Computed values

We ran r²SCAN on rhombohedral Na₃LiFe₄O₁₂ [R3, rhombohedral] and found that its site magnetic moment (max.) is 2.32 Bohr magnetons, its Js is 0.00 T and its energy gain of the FM state over the most stable alternative spin configuration is -93 meV per magnetic atom.
We ran HSE on triclinic B₂₈C₃ [P1, triclinic] and found that its computed smallest direct band-gap energy Eg,dir is 2.16 eV.
When GaTiN2 [P3m1] is calculated with r²SCAN, the formation energy is -1.25 eV per atom.
We ran HSE on cubic Cs₆Li₄MgAs₂₈ [Fd3̄m, cubic] and found that its formation energy is -0.28 eV per atom.